DFT results

| formula | space group | system | functional | remark | result |
|---|---|---|---|---|---|
| Ba6Re2N6O | R-3, No. 148 | (0001) biaxial strain, ε∥ = +1.6%, ε⊥ = 0 | DFT (PBEsol) | - | DOS within ~0.4 eV of EF 0.512 states/eV per atom; spin polarisation of the electronic states near the Fermi level -4.38 %; largest local spin magnetic moment μ_spin 0.026 μ_B; average in-plane stress (tensile positive) 2.380 GPa |
| LiMgBN2 | I-4m2, No. 119 | - | AM05+U | - | bulk modulus K 82 GPa |
| YScTi2V2Ir4 | C222, No. 21 | (001) biaxial strain, ε∥ = -4.5%, ε⊥ = 0 | DFT-LDA | - | DOS within ~0.2 eV of EF 0.646 states/eV per atom |
| LaAuO2 | Pnnm | +0.5% biaxial strain in the (010) plane | optB88-vdW | doubtful | harmonic average of the effective mass of holes over crystal directions 1.030 m_0 |
| BaCaPb | P4/nmm, No. 129 | - | DFT (PBEsol) | - | volume 38 Å^3/atom |
| PtGe2O4 | P21/c | - | GW (G0W0@HSE06) | - | computed smallest direct gap 2.468 eV; median optical excitation energy 7.815 eV |
| AlGaSe2 | Cm, No. 8 | - | DFT-LDA | doubtful | CBM effective mass 0.15 m_0 |
| Sr2TiBiS6 | R-3, No. 148 | - | MACE-MPA-0 (machine-learned potential) | - | lowest ω_opt(Γ) (< 0 if imaginary) -89.75 cm⁻¹ |
| Pd3Fe7 | C2/m, No. 12 | ferromagnetic configuration | HSEsol | - | DOS within ~0.4 eV of EF 0.357 states/eV per atom; spin polarisation of the electronic states near the Fermi level -45.44 %; largest local spin magnetic moment μ_spin 3.390 μ_B |
| KScTe2 | R-3m, No. 166 | at the lattice parameters of RbScTe2 | DFT (PBEsol) | - | elastic stiffness c33 47.00 GPa; elastic stiffness c44 15.33 GPa; Poisson's ratio νH in the Hill approximation 0.230; longitudinal wave speed cL in a polycrystal 3.367 km/s; transverse elastic wave velocity in the polycrystal 1.993 km/s; Debye temperature (elastic) 205.3 K |
| SnSi2 | Pm, No. 6 | - | DFT (PBEsol) | - | volume 24 Å^3/atom |
| Ir7Pt | Fmm2 | - | r2SCAN meta-GGA | - | computed band-gap energy 0.0 eV |
| CdSnS2 | Amm2, No. 38 | - | rev-vdW-DF2 | - | volume 24 Å^3/atom |
| Cd5ZnSSe5 | P3m1 | -2% biaxial strain in the (0001) plane | GW (G0W0@r2SCAN) | - | computed smallest direct gap 1.519 eV |
| Ga2STe2 | Imm2, No. 44 | (100) plane strained biaxially by -0.75% | HLE17 | - | CBM effective mass 0.23 m_0 |
| MgCr5Te8 | F-43m | - | DFT (PBEsol) | doubtful | largest local spin magnetic moment μ_spin 3.483 μ_B |